First-principles data

[r2SCAN] LaNiGa₂ [R-3m]: average atomic basin volume of lanthanum from Bader analysis = 24.2 Å³, average atomic basin volume of nickel from Bader analysis = 17.3 Å³, average atomic basin volume of gallium from Bader analysis = 19.2 Å³
[r²SCAN shifted to the HSE06 gap] CsS2AtO8 [C2/m]: direct optical absorption onset E_onset at 1 μm⁻¹ = 4.38 eV, computed optical absorption onset relative to E_g = 0.42 eV, direct optical absorption onset E_onset at 10 μm⁻¹ = 4.63 eV, α_dir(589 nm) = 0.00 per μm, maximum theoretical PV efficiency for a 0.5-micrometer-thick absorber (direct absorption only) = 0.0 %
[r2SCAN] WIr2 [Cmcm]: N(E_F) with SOC = 0.62 per eV per atom, E_coh (SOC) = 7.05 eV/atom
[r²SCAN+rVV10] Cu₂GaTe₂Se [Cc]: N(E_F) with SOC = 0.39 per eV per atom
[r²SCAN+U] LiGaVO₄ [C2/m]: number of electrons in occupied 4s states per Ga atom = 0.5, VBM-referenced center of mass of the occupied Ga 4s partial DOS = -6.66 eV, number of electrons in occupied 4p states per Ga atom = 0.7, VBM-referenced center of mass of the occupied Ga 4p partial DOS = -4.87 eV, number of electrons in occupied 3d states per V atom = 2.9, VBM-referenced center of mass of the occupied V 3d partial DOS = -3.51 eV
[r2SCAN] TiSnSe2 [R-3m]: number of electrons in occupied 4p states per Se atom = 4.5, occupied Se 4p band center relative to the Fermi level = -3.65 eV
[r²SCAN+rVV10] CaBi₂Cu₂O₄Te₂ [I4/mmm]: hyperbolic window width = 0.21 eV, ⟨ε_2^inter⟩ (800–2500 nm) = 10
[r2SCAN] beta-SrSi2 [I41/amd]: volume-specific absorption cross-section σ_abs/V of a small sphere in H₂O (400–700 nm) = 23 μm²/μm³, volume-specific absorption cross-section σ_abs/V of a small sphere in H₂O (700–1350 nm) = 5.4 μm²/μm³